Within G0W0+BSE, Li6PO5I (F-43m) (+1% biaxial strain in the (001) plane) is found to have an Eb (lowest direct exciton) of 0.750 eV, an excitation energy of the lowest-lying bright excitonic state of 7.582 eV and a BSE refractive index at 589 nm of 1.758.

Within DFT-PBEsol, Cs2I6Nb (#225) (ε_biax = +1.2% in the (110) plane) (remark: doubtful: a missing or small moment may come from starting with too little spin, or none) is found to have a computed bandgap energy of 0.00 eV.

Within DFT-PBEsol, CrRh (#221) is found to have a bulk elastic modulus of 217 GPa.

FeH6Yb2 (#225) was studied in PET-OMat-S (machine-learned potential), where its longitudinal wave velocity of the polycrystalline aggregate equals 4.146 km s⁻¹, its transverse elastic wave velocity in the polycrystal equals 2.145 km s⁻¹ and its θD^el equals 348.6 K.

Within DFT-r2SCAN, AlCu3Mn4 (#71) (at 3 GPa) is found to have a volume per atom of 11.2 Å^3/atom.

Within rev-vdW-DF2, CoSb3Se3S5 (Cm) (remark: doubtful: the cells may differ in a second way, such as a distortion that only some of them made, so their differences needn't come from the stated change) is found to have a volume per atom of 22.7 Å^3/atom.

ordered Mg0.25Hg0.75Se (#12) was studied in DFT-r2SCAN, where its volume per atom equals 24.6 Å^3/atom.

NbSn (#139) was studied in PET-MAD-S 1.6 (machine-learned potential), where its volume per atom equals 22.7 Å^3/atom.

Within rev-vdW-DF2, Hf3NbSe8 (#187) is found to have a N(E) within ~0.4 eV of EF of 0.469 states/eV per atom.

Within DFT-PBEsol, Ba2PbZn2 (#15) is found to have a θD^el of 151.9 K.

Within TM, Hg2PbSe2Te (#71) (remark: doubtful: it includes the strain energy of another functional's geometry) is found to have a formation energy from the elements of -0.18 eV per atom.

AlPu (#123) was studied in OFR2, where its N(E) within ~0.4 eV of EF equals 1.857 states/eV per atom, its spin polarisation of the electronic states near the Fermi level equals 62.06 % and its maximum atom-resolved spin moment equals 5.229 Bohr magnetons.